DFT results

## MgCd$_3$Ga$_5$ (space group #42), under +3.6% shear between [100] and [001]
DFT-HSE06 results
electronic DOS in a window of about ±0.2 eV centered on the Fermi energy: 0.326 states/eV per atom
E$_{strain}$: 1.008 meV atom⁻¹
σ$_{shear}$: 0.549 GPa

## V3Co (space group Pm-3n)
HISS results
electronic DOS in a window of about ±0.2 eV centered on the Fermi energy: 0.256 states/eV per atom

## Ba$_2$FePtO$_6$ (space group #225), under biaxial strain of -0.8% in the (110) plane
DFT-PBEsol results
electronic DOS in a window of about ±0.2 eV centered on the Fermi energy: 0.449 states/eV per atom
spin polarisation near the Fermi level: -12.42 %
maximum atom-resolved spin moment: 3.359 μ_B
E$_{strain}$: 1.672 meV atom⁻¹
half-trace of the in-plane stress tensor (compression negative): -2.319 GPa

## V$_6$CrGe (space group #200), under 6 GPa pressure
DFT-PBEsol results
electronic DOS in a window of about ±0.2 eV centered on the Fermi energy: 0.795 states/eV per atom

## Pt$_4$NiCu$_5$ (space group #123), (001)-plane biaxial strain: +2%, cell clamped out of plane
DFT-r2SCAN results
remark: doubtful
electronic DOS in a window of about ±0.2 eV centered on the Fermi energy: 0.920 states/eV per atom
spin polarisation near the Fermi level: -31.93 %
maximum atom-resolved spin moment: 0.537 μ_B

## CuSnSb$_2$ (space group #122)
BEEF-vdW results
electronic DOS in a window of about ±0.2 eV centered on the Fermi energy: 0.567 states/eV per atom

## CoTiAl$_6$ (space group #187), lattice parameters set to CoCuAl$_6$ values
DFT-r2SCAN results
electronic DOS in a window of about ±0.2 eV centered on the Fermi energy: 0.362 states/eV per atom

## InGaPSb (space group #47)
WC results
electronic DOS in a window of about ±0.2 eV centered on the Fermi energy: 0.485 states/eV per atom
average band velocity magnitude at E$_F$: 8.519 10⁵ m/s

## Sr2Pt4Ga3Al (space group P-4m2)
DFT-r2SCAN results
electronic DOS in a window of about ±0.2 eV centered on the Fermi energy: 0.487 states/eV per atom

## WRu$_3$ (space group #44)
DFT-r2SCAN results
electronic DOS in a window of about ±0.2 eV centered on the Fermi energy: 0.788 states/eV per atom
average band velocity magnitude at E$_F$: 4.961 10⁵ m/s

## Ru2CoNiSi4 (space group Cmmm), +1.5% biaxial strain in the (010) plane, other dimensions held
DFT-r2SCAN results
remark: doubtful: the average over energy may be far from the value at the Fermi level itself, and can even change the other way
electronic DOS in a window of about ±0.2 eV centered on the Fermi energy: 0.621 states/eV per atom

## Sn$_3$S$_2$Te$_4$ (space group #156), under uniaxial strain of +1.5% in the [11$\bar{2}$0] direction
vdW-DF-C09 results
electronic DOS in a window of about ±0.2 eV centered on the Fermi energy: 0.409 states/eV per atom

## TiSe (space group Pnma), -1.2% biaxial strain in the (001) plane
DFT-r2SCAN results
electronic DOS in a window of about ±0.2 eV centered on the Fermi energy: 0.511 states/eV per atom
E$_{strain}$: 3.519 meV atom⁻¹
half-trace of the in-plane stress tensor (compression negative): -2.482 GPa

## PdSi (space group C2/m)
optB88-vdW results
electronic DOS in a window of about ±0.2 eV centered on the Fermi energy: 0.279 states/eV per atom

## Ag$_3$Cu$_3$Ga$_2$ (space group #47)
DFT-r2SCAN results
electronic DOS in a window of about ±0.2 eV centered on the Fermi energy: 0.288 states/eV per atom

## Zr$_2$Ga$_3$ (space group #63)
optB86b-vdW results
electronic DOS in a window of about ±0.2 eV centered on the Fermi energy: 0.463 states/eV per atom

## HfZr$_2$STe$_5$ (space group #8)
vdW-DF3-opt1 results
electronic DOS in a window of about ±0.2 eV centered on the Fermi energy: 0.237 states/eV per atom

## HfPo (space group #194)
OFR2 results
electronic DOS in a window of about ±0.2 eV centered on the Fermi energy: 0.320 states/eV per atom

## VSi (space group P213)
DFT (LDA) results
electronic DOS in a window of about ±0.2 eV centered on the Fermi energy: 0.490 states/eV per atom

## VRe (space group #74)
vdW-DF3-opt1 results
electronic DOS in a window of about ±0.2 eV centered on the Fermi energy: 0.551 states/eV per atom
average band velocity magnitude at E$_F$: 5.725 10⁵ m/s

## BaMg$_2$Ag$_3$ (space group #123)
DFT-PBEsol results
remark: doubtful
electronic DOS in a window of about ±0.2 eV centered on the Fermi energy: 0.433 states/eV per atom

## Mn$_2$Al$_2$Si (space group #164)
mBEEF results
electronic DOS in a window of about ±0.2 eV centered on the Fermi energy: 0.537 states/eV per atom
spin polarisation near the Fermi level: -46.21 %
maximum atom-resolved spin moment: 2.479 μ_B

## ZrCu$_4$Mg (space group #216)
r²SCAN-L results
electronic DOS in a window of about ±0.2 eV centered on the Fermi energy: 0.447 states/eV per atom

## Mo$_2$CrPtN (space group #123)
DFT (LDA) results
electronic DOS in a window of about ±0.2 eV centered on the Fermi energy: 0.979 states/eV per atom
maximum atom-resolved spin moment: 0.000 μ_B
spin polarisation near the Fermi level: -0.91 %

## NbSSe (space group #156)
rev-vdW-DF2 results
electronic DOS in a window of about ±0.2 eV centered on the Fermi energy: 0.938 states/eV per atom

## Cr$_2$MoCo$_5$ (space group #65)
DFT-r2SCAN results
electronic DOS in a window of about ±0.2 eV centered on the Fermi energy: 1.122 states/eV per atom
modulus of rigidity (Hill average): 134.6 GPa
E$_{VRH}$: 348.4 GPa
ν$_{VRH}$: 0.294
polycrystalline longitudinal elastic wave velocity v$_l$: 7.021 km s⁻¹
transverse sound velocity v$_t$ of the polycrystalline aggregate: 3.793 km s⁻¹

## Ti$_2$Ag (space group #139), under uniaxial strain of -1.5% in the [001] direction
r²SCAN+D3(BJ) results
electronic DOS in a window of about ±0.2 eV centered on the Fermi energy: 0.521 states/eV per atom
average band velocity magnitude at E$_F$: 3.989 10⁵ m/s
E$_{strain}$: 0.377 meV atom⁻¹
tension-positive uniaxial stress: -0.853 GPa

## ScZr$_5$ (space group #8), under 2 GPa pressure
DFT-HSE06 results
electronic DOS in a window of about ±0.2 eV centered on the Fermi energy: 0.502 states/eV per atom

## Ta$_4$N$_5$ (space group #87), under uniaxial strain of -4.5% in the [100] direction
SCAN+rVV10 results
electronic DOS in a window of about ±0.2 eV centered on the Fermi energy: 0.153 states/eV per atom

## La$_2$Ir$_3$GaSi$_4$ (space group #115), under 1.5 GPa pressure
BEEF-vdW results
electronic DOS in a window of about ±0.2 eV centered on the Fermi energy: 0.643 states/eV per atom

## TiRh$_7$ (space group #225)
WC results
remark: doubtful: the k-mesh, or the interpolation on it, may be too coarse
electronic DOS in a window of about ±0.2 eV centered on the Fermi energy: 0.887 states/eV per atom

## Mo$_2$RhAl (space group #123)
DFT-r2SCAN results
electronic DOS in a window of about ±0.2 eV centered on the Fermi energy: 0.561 states/eV per atom
average band velocity magnitude at E$_F$: 2.945 10⁵ m/s
modulus of rigidity (Hill average): 100.1 GPa
E$_{VRH}$: 262.2 GPa
c$_{11}$: 462.4 GPa
c$_{12}$: 66.82 GPa